Calculated properties

When Ba2Ir3O8 (C2/m) is calculated with DFT (r2SCAN), the magnitude of the Ir spin magnetic moment with spin-orbit coupling is 0.22 μB. We ran DFT (r2SCAN) on MgPaUO6 (P-31c) and found that its magnitude of the U spin magnetic moment with spin-orbit coupling is 0.83 μB and its total spin magnetic moment with spin-orbit coupling is 0.94 μB per formula unit. When Ca2ScUO6 (P21/c) is calculated with r²SCAN+U, the magnitude of the U spin magnetic moment with spin-orbit coupling is 0.83 μB and the total spin magnetic moment with spin-orbit coupling is 0.95 μB per formula unit. When HfCoRu2C (P4/mmm) is calculated with DFT (r2SCAN), the magnitude of the Co spin magnetic moment with spin-orbit coupling is 1.08 μB, the magnitude of the Ru spin magnetic moment with spin-orbit coupling is 0.15 μB and the total spin magnetic moment with spin-orbit coupling is 1.19 μB per formula unit. We ran DFT (r2SCAN) on FePd9Sn2 (P4/mmm) and found that its magnitude of the Fe spin magnetic moment with spin-orbit coupling is 3.63 μB and its total spin magnetic moment with spin-orbit coupling is 4.72 μB per formula unit. We ran r²SCAN+rVV10 on AgUI6 (P-31m) and found that its magnitude of the U spin magnetic moment with spin-orbit coupling is 1.31 μB. We ran DFT (r2SCAN) on AcCmN2 (R-3m) and found that its Cm-site μ_spin magnitude (incl. SO coupling) is 6.37 μB and its total spin magnetic moment with spin-orbit coupling is 6.83 μB per formula unit. When HgNiO (Cmmm) is calculated with DFT (r2SCAN), the magnitude of the Ni spin magnetic moment with spin-orbit coupling is 1.12 μB, the magnitude of the O spin magnetic moment with spin-orbit coupling is 0.18 μB and the total spin magnetic moment with spin-orbit coupling is 1.32 μB per formula unit. When HfCrAl (Imma) is calculated with DFT (r2SCAN), the magnitude of the Cr spin magnetic moment with spin-orbit coupling is 2.80 μB. When Pu2TiF8 (C2/m) is calculated with r²SCAN+U, the magnitude of the Pu spin magnetic moment with spin-orbit coupling is 4.32 μB and the magnitude of the Ti spin magnetic moment with spin-orbit coupling is 1.18 μB. When Fe2PaO4 (C2/m) is calculated with r²SCAN+U, the magnitude of the Fe spin magnetic moment with spin-orbit coupling is 3.14 μB and the total spin magnetic moment with spin-orbit coupling is 7.01 μB per formula unit. When In3UCl7 (Cm) is calculated with r²SCAN+U, the magnitude of the U spin magnetic moment with spin-orbit coupling is 1.76 μB and the total spin magnetic moment with spin-orbit coupling is 1.89 μB per formula unit.